Computed values

## monoclinic NbScO₄ in C2/c, (010)-oriented surface, thickness t = 15.7 Å
HISS results
remark: doubtful: the cells may differ in a second way, such as a distortion that only some of them made, so their differences needn't come from the stated change
conduction band minimum below the vacuum level: 2.7 eV

## KNa2VO4 in I-42m, (100) surface, 11.5 Å film
HSE03 results
conduction band minimum below the vacuum level: 2.1 eV